Crystal	Symmetry	Method	Volumetric mass density [g/cm³]	Average nearest-neighbor distance ⟨d_NN⟩ [Å]	Unit-cell edge length a [Å]	c [Å]	Average distance from the Pd site to its 12 nearest neighbors [Å]
MnCo₂Pd	P4mm, tetragonal	PBE	9.003	2.506	2.755	6.787	2.718